Computed values

[RPBE//r2SCAN+rVV10] low-cristobalite SiO2(101) carrying 4.9 single (Q³) SiOH groups per 100 Å², reaction O-AlEt2* + N2O → O-AlEt(OEt)* + N2 (oxidant's insertion; following O-H* + AlEt3 → O-AlEt2* + C2H6; the grafted Al is bonded to one O and one OH of the surface), periodic cell with a 1.63 nm² cross section (remark: not checked against measurements): activation energy Ea measured from the adsorbed state = 1.49 eV, transition-state energy relative to the separated reactants = 1.64 eV, ΔE‡_rev (adsorbed products → TS) = 5.02 eV, overall barrier Eb (biggest climb from any state to a downstream state, up to and including desorption) = 1.64 eV
[r2SCAN+rVV10] GaN(0001), with three F for every four top Ga atoms, ligand transfer F* + AlCl(CH3)2 → CH3* + AlFCl(CH3), which hands CH3 to a top Ga atom (originally bonded to 3 N and 3 F), 1.40 nm² cell (remark: this method missed its lab check on barriers; a barrierless path may exist; a bond has opened before the start, over an unknown barrier; other bonds change too; the polar slab has an unscreened field): Ea from the adsorbed state = 0.21 eV, largest cumulative energy rise from any state to a later one on the reaction and desorption pathway = 3.65 eV
[RPBE//r2SCAN+rVV10] Si(100) (2×1) surface with two H per dimer, one on each dimer atom, reaction Si-H* + NiCp2 → Si-Ni(C5H5)* + CpH (ligand exchange on a hydrogen-ended surface), 1.18 nm² slab cell (remark: not checked against measurements; a spin crossing wasn't calculated; its electronic state is in doubt): Ea from the adsorbed state = 1.02 eV, transition-state energy relative to the separated reactants = 1.38 eV, reverse activation energy, taken as the largest rise from a minimum to a saddle point = 0.38 eV
[r2SCAN+rVV10] Ge(001)-(2×1):H surface, apart from the reacting sites, reaction B(C2H5)2* → BH(C2H5)* + C2H4(g) (β-hydride elimination; the group's β H atom goes to the B atom that bore the alkyl) at the two atoms of one dimer (Ge-B(C2H5)2 and Ge-H), 2.56 nm² slab cell (remark: not checked against measurements; a lower path may exist; no saddle was found): E_act = 1.72 eV